First-principles data

Compound; Symmetry; System; Method; Remark; Result
gas-phase reaction SiBr2(CH3)2 → SiBr(CH2)(CH3) + HBr; -; -; r2SCAN+rVV10//PBE0-D3(BJ); not checked against measurements; reaction enthalpy Δ_rH at T = 298 K 327.2 kJ/mol
gaseous W(CO)(NO)⁻; -; singlet, anion of: carbonyl(nitrosyl)tungsten; PBE0-D3(BJ)//ωB97X-D3(BJ); -; electronic energy of the triplet state with respect to the singlet state 0.33 eV
zinc-blende GeSi; F-43m; In on Si's site, ordered model, charge -1; HSE06 hybrid DFT; -; "separation between the indium atom and each of its 4 nearest germanium atoms 2.54 angstrom; stretching force constant between indium and each of its 4 nearest germanium atoms 7.8 eV/Å²"
zirconium oxide; P42/nmc; Re_Zr, with the pure elements as reservoirs; HSE06 hybrid DFT; "a hybrid suits this metal reservoir poorly; not checked against measurements"; "formation energy for E_F in the middle of the band gap 7.38 eV; stable charge state q at midgap E_F 1 e; ΔE_f(q = +3) with the Fermi energy at the VBM -0.58 eV; ΔE_f(q = +2) with the Fermi energy at the VBM 1.69 eV; ΔE_f(q = +1) with the Fermi energy at the VBM 4.51 eV; ΔE_f(q = 0) with the Fermi energy at the VBM 8.40 eV"
Cu (fcc) sigma-3 (112)[1-10] symmetric tilt grain boundary containing F; -; substituting for Cu 0.9 Å from the boundary plane, one solute atom per 0.63 nm²; r2SCAN meta-GGA; this method missed its lab check; segregation energy relative to a substitutional site in bulk Cu (negative = favorable segregation) -0.39 eV
unpassivated Si(100) reconstructed into asymmetric dimers with p(2×2) periodicity; -; "band of the antisymmetric deformation of CH3 bonded to N (mixed with the antisymmetric deformation of CH3 bonded to C; scissor of CH2 bonded to C and N; 10 modes per cell) at the reacting site after the step Hf(NEtMe)4 → Hf(NEtMe)3* + NEtMe*, 1.2 nm² cell"; r2SCAN+rVV10; the product may have lower forms; "intensity-weighted centroid of the harmonic frequencies 1460 cm-1; harmonic frequency with H replaced by D 1048 cm-1"
aluminium nitride; -; C_i, charge +1, spin 1/2, about Cs symmetry, nucleus: N with 4 Al at 1.86 to 1.91 Å, 3.73 Å from the atom with the most spin, mean of 2 alike; PBEsol on HSE06 geometries; the sign means little, as η is near 1; e²Qq/h (¹⁴N) 0.33 MHz
gas-phase reaction GaMe2(iBu) → GaHMe2 + Me2C=CH2; -; -; ωB97M(2)//PBE0-D3(BJ); not checked against measurements; reaction enthalpy ΔH_r at T = 298 K 96.7 kJ/mol
F-adsorbed monolayer MoS2 at a coverage of 11.5 F nm⁻²; -; removal of one surface atom as SF4(g), 1.40 nm² cell; rev-vdW-DF2//r2SCAN+rVV10; "not checked against measurements; a rebuilt layer, which a real surface needn't reach; an upper bound; its electronic state is in doubt"; removal energy of the most easily removed site found, with surface species providing any ligands 10.16 eV
In-doped Si3Ge (P-4m2, 1.5×10²¹ cm⁻³, 4.17% of Si sites substituted); -; ordered alloy, periodic array of neutral dopants, site beside 2 Si and 2 Ge, at the undoped r2SCAN lattice, site symmetry mm2, no spin-orbit coupling; HSE06 on r2SCAN geometries; not checked against measurements; computed host E_g without dopants 0.905 eV
IGZO; R3m; ordered model; HSE06 (partly with r2SCAN force constants) + Boltzmann transport (3- and 4-phonon and isotope scattering); "not checked against measurements; the real, disordered material conducts heat much less well"; "in-plane (⊥ c) lattice thermal conductivity at 300 K 28.3 W/mK; c-axis lattice thermal conductivity κ_L at 300 K 19.6 W/mK"
amorphous In-Ga mixed oxide with a molar In-to-Ga ratio of 1:1; -; "H atom (of a hydroxyl; nearest O at 1.011 and 1.62 Å; its O has Ga at 2.13 Å (which has 5 O), In at 2.24 Å (5 O), In at 2.36 Å (6 O), In at 2.57 Å (6 O)) at interstitial H (charge -1; as a hydroxyl; nearest metals Ga at 2.5 Å, In at 2.6 Å, In at 2.8 Å, In at 2.9 Å and In at 3.0 Å)"; LAK on r2SCAN geometries; "such values missed their lab check, which had only other elements; a learned potential made the glass; metals trap two of the electrons, and in HSE06 such forms are almost never as stable as charge +1; includes a lasting rearrangement of the glass"; "²H quadrupole coupling constant C_Q 0.167 MHz; quadrupolar asymmetry parameter η_Q 0.07"
densified vitreous SiO2; -; reaction Si-O + H2O → Si-OH + H-O of one molecule with one Si-O bond, at one 1.62 Å bond picked as typical, with the attacked Si bonded to 4 O, and the leaving O to 2 Si at an angle of 137° to the bond; PBE0-D3(BJ) on r2SCAN+rVV10 geometries; "the same calculation in r2SCAN+rVV10 missed its lab check on reaction energies; the glass is a bond-switching model; other bonds change too; the attacked bond doesn't fully break"; ΔE_r with respect to the isolated gas molecule and the empty glass host (exothermic if < 0) 1.03 eV
the reaction Ru(MeCp)2* + H* → Ru(MeCp)* + MeCpH* on Ru(0001); -; MeCpH: 1-methylcyclopentadiene; rev-vdW-DF2; "this method missed its lab check; the path may rise further; only an estimate, as no saddle converged"; reaction barrier referenced to the separately adsorbed reactants 1.42 eV
amorphous In-Zn mixed oxide with a molar In-to-Zn ratio of 2:1; -; "Zn atom (bonded to 3 O; to 4 O without the defect; 2.39 Å from the defect) at an O vacancy holding one H (charge -1; as H on metal; the missing O was bonded to 3 In; nearest metals In at 1.5 Å, In at 2.1 Å, In at 2.4 Å, Zn at 2.4 Å and In at 3.6 Å)"; LAK on r2SCAN geometries; "such values missed their lab check; a learned potential made the glass; it may ionize in a larger cell; metals trap two of the electrons, and in HSE06 such forms are almost never as stable as charge +1; includes a lasting rearrangement of the glass"; zinc-67 quadrupolar coupling C_Q 46.5 MHz
gas-phase dissociative electron attachment e⁻ + TaCl3(OtBu) → TaCl3⁻ + OtBu; -; -; r2SCAN-D4//ωB97X-D3(BJ); "not checked against measurements; a ground state's spin is unsure"; reaction threshold energy from thermochemistry at 0 K 3.35 eV